{"formula": "amorphous TiO2 with 4.1 OH per nm²", "case": "reaction O-H* + TiCl4 → O-TiCl3* + HCl at a full inhibitor layer of butanethiol (bound by BuSH + OH* → C4H9S* + H2O; 2.7 per nm²), less one molecule per cell,, 1.46 nm² cell, gas at 10 Pa", "xc": "transition-state theory on optB88-vdW//r2SCAN+rVV10", "remark": "not checked against measurements; a higher saddle may lie on the way; an unconfirmed saddle; one patch of a glass that a learned potential made; with estimated vibrations", "Arrhenius activation energy of the reaction from the adsorbed state (250 °C) [eV]": 0.79, "log10 of the rate constant of the reaction from the adsorbed state in s⁻¹ (250 °C)": 5.5, "log10 of the reverse rate constant in s⁻¹ (250 °C)": 12.9, "log10 of the reaction probability per collision (250 °C)": 0.0}
{"formula": "Mo", "sg": "Im-3m", "case": "Ag on Mo's site at the 1/2⟨111⟩ screw dislocation, Burgers vector 1/2⟨111⟩, line along ⟨111⟩, one defect per 8.1 Å of line", "xc": "r2SCAN on PBEsol geometries", "remark": "this method missed its lab check in other metals", "binding energy to the dislocation (positive if they attract) [eV]": 0.93}
{"formula": "wurtzite AlN with a Sc cation site fraction of 50% and every dopant column along c fully occupied", "case": "Al₂₄Sc₂₄N₄₈ supercell, zero stress", "xc": "r2SCAN+rVV10", "remark": "this method missed its lab check", "optical permittivity perpendicular to c": 5.36, "optical permittivity along c": 5.63}
{"formula": "Pt(001)/P4mm-BaTiO₃(001)/Pt(001) junction in short circuit", "case": "17 cation planes thick, ending in BaO, fcc Pt strained to fit the film, abrupt single-domain model, planes counted from the interface that the polarization points away from", "xc": "r2SCAN+rVV10", "remark": "not checked against measurements", "density of states at the Fermi level in cation plane 7 [per eV per cation]": 7.9e-07, "density of states at the Fermi level in cation plane 8 [per eV per cation]": 8.7e-06, "density of states at the Fermi level in cation plane 9 [per eV per cation]": 5.8e-08, "density of states at the Fermi level in cation plane 10 [per eV per cation]": 2.7e-06, "density of states at the Fermi level in cation plane 11 [per eV per cation]": 4.1e-08, "density of states at the Fermi level in cation plane 12 [per eV per cation]": 2.4e-05}
{"formula": "amorphous SiO2 with 4.1 OH per nm²", "case": "reaction O-[C3H9Si]* + AlMe2(OiPr) → O-AlMe(OiPr)* + [C3H9Si]Me (AlMe2(OiPr) = isopropoxodimethylaluminium) at a full inhibitor layer of (dimethylamino)trimethylsilane (bound by SiMe3(NMe2) + H* → SiC3H9* + C2H7N; 2.8 per nm²), less one molecule per cell,, 1.45 nm² cell", "xc": "ωB97M-V//r2SCAN+rVV10", "remark": "not checked against measurements; one patch of a glass that a learned potential made; the slab has a lower form", "transition-state energy (relative to the separated reactants) [eV]": 0.45, "activation barrier (from the adsorbed state) [eV]": 1.60, "reaction energy (from the separated reactants to the adsorbed products) [eV]": -1.38, "reaction energy (from the separated reactants to the separated products) [eV]": -1.28}
{"formula": "FSG (SiOF) with 7 at.% F (modeled as Si₃₆F₈O₆₈)", "case": "reaction Si-F + HBr → Si-Br + HF of one molecule with one Si-F bond, at one 1.58 Å bond picked as typical, with the attacked Si bonded to F at 1.58, O at 1.60, O at 1.62 and O at 1.62 Å, and the leaving F to 1 Si, in the product", "xc": "r2SCAN+rVV10", "remark": "the glass is a bond-switching model", "Bader charge of the attacked Si [e]": 3.15, "Bader charge of the molecule's Br [e]": -0.69}
{"formula": "gas-phase reaction Zr(OH) → Zr + OH", "xc": "r2SCAN-D4//PBE0-D3(BJ)", "remark": "not checked against measurements; spin-orbit coupling is treated only roughly; a ground state's spin is unsure", "bond dissociation enthalpy at 298 K [kJ/mol]": 502.5}
{"formula": "non-crystalline In–Ga–Zn oxide with [In]:[Ga]:[Zn] = 3:1:2", "case": "O atom (bonded to 3 In and 1 Zn; 2.90 Å from the defect) at interstitial H (charge -1; as a hydroxyl; nearest metals Zn at 2.4 Å, Zn at 2.4 Å, Zn at 2.6 Å, In at 2.6 Å and In at 2.7 Å)", "xc": "HSE06 on r2SCAN geometries", "remark": "such values missed their lab check; a learned potential made the glass; it may ionize in a larger cell; metals trap two of the electrons, and in HSE06 such forms are almost never as stable as charge +1", "quadrupole coupling C_Q of ¹⁷O [MHz]": -0.97}
{"formula": "amorphous Al₂O₃ surface at a coverage of 7.2 OH per nm²", "case": "Si atom (bonded to C and 3 Cl, and to O of the surface) of intact adsorbed Si(nPr)Cl3, θ = 0.90 nm⁻²", "xc": "r2SCAN+rVV10", "remark": "one small patch, and a learned potential made the glass; the surface is metastable, as it has a lower form; at best metastable, as a reacted form is lower; a bond of the surface opens", "bond length Si-C [Å]": 1.87, "shortest bond length Si-Cl [Å]": 2.08, "longest bond length Si-Cl [Å]": 2.37, "bond length Si-O (to the surface) [Å]": 1.73, "height above the adsorbate-free surface's top heavy atom [Å]": 1.0}
{"formula": "dissociation of gaseous MoO₂(OH)₂ into MoO₂(OH) and OH", "xc": "CCSD(T)//ωB97X-D3(BJ)", "remark": "not checked against measurements; some of this molecule's thresholds have a large triples correction", "bond dissociation energy at 0 K [eV]": 4.61}
{"formula": "3C-silicon carbide", "case": "Rh_C defect, defect charge +1, concentration 1e20 cm⁻³, carrier-phonon scattering not included", "xc": "r2SCAN + T-matrix and Boltzmann transport", "remark": "this method missed its lab check on dopants that give free carriers; the defect's scattering is probably a little low", "mean phonon-defect scattering rate from the force-constant change alone (2 THz) [ns⁻¹]": 0.14, "mean phonon-defect scattering rate from the force-constant change alone (3 THz) [ns⁻¹]": 0.80, "mean phonon-defect scattering rate from the force-constant change alone (4 THz) [ns⁻¹]": 4.3, "mean phonon-defect scattering rate from the force-constant change alone (6 THz) [ns⁻¹]": 130, "mean phonon-defect scattering rate from the force-constant change alone (8 THz) [ns⁻¹]": 97, "mean phonon-defect scattering rate from the force-constant change alone (12 THz) [ns⁻¹]": 95}
{"formula": "rutile phase of TiO₂", "case": "space group I212121, (001) layer strained 25% of the way from its unstrained lattice to that of SnO₂", "xc": "r2SCAN+rVV10", "remark": "not checked against measurements; its symmetry isn't settled", "strain energy relative to the stress-free cell [meV per formula unit]": 6.0, "mean in-plane stress (positive if tensile) [GPa]": 3.2, "imposed biaxial strain (positive if tensile) [%]": 0.89}
{"formula": "InGaZnO4", "sg": "P2/m", "case": "N on O's site next to a vacancy of O, Ga and Zn ordered in rows, charge 0, spin 1/2, on the O site with 2 Ga and 2 Zn at a mean 1.99 Å and the O site with 2 Ga and 2 Zn at a mean 2.03 Å, about C1 symmetry, nucleus: In with 6 O at 2.16 to 2.24 Å, 4.85 Å from the atom with the most spin", "xc": "r2SCAN on HSE06 geometries", "remark": "this charge is never the stable one; the isotropic part lacks core polarization", "isotropic ¹¹⁵In hyperfine coupling a [MHz]": 50.2, "axial ¹¹⁵In hyperfine coupling b (A∥ = a + 2b) [MHz]": 0.49}
{"formula": "bare Cu(111)", "case": "reaction phenol → C6H5O* + H* (by C-H scission), 0.88 nm² cell, gas at 10 Pa", "xc": "transition-state theory on optB88-vdW//r2SCAN+rVV10", "remark": "r2SCAN+rVV10 missed its lab check on sticking probabilities; with estimated vibrations", "log10 of the rate constant of the reaction from the adsorbed state in s⁻¹ (250 °C)": -1.3}
{"formula": "α-gallium oxide", "case": "Liᵢ defect, +1 charge state, excluding phonon scattering by free carriers, isotropic average", "xc": "PBEsol (partly with r2SCAN force constants) + T-matrix and Boltzmann transport", "remark": "the same calculation in r2SCAN missed its lab check on dopants that give free carriers; the defect's scattering is probably a little low", "lattice thermal conductivity at 300 K (1e17 defects/cm³) [W/(m K)]": 15.3, "lattice thermal conductivity at 300 K (1e18 defects/cm³) [W/(m K)]": 15.2, "lattice thermal conductivity at 300 K (1e19 defects/cm³) [W/(m K)]": 15.1, "lattice thermal conductivity at 300 K (1e20 defects/cm³) [W/(m K)]": 14.3, "lattice thermal conductivity at 300 K (1e21 defects/cm³) [W/(m K)]": 10.4}
{"formula": "an isolated pair of neutral Ti and In atoms", "case": "lowest electronic state found, spin-unrestricted", "xc": "scalar-relativistic LDA", "remark": "unlike r2SCAN's", "net number of unpaired spins (0.6 Å apart)": 1, "net number of unpaired spins (1.5 Å apart)": 3, "net number of unpaired spins (1.8 Å apart)": 1}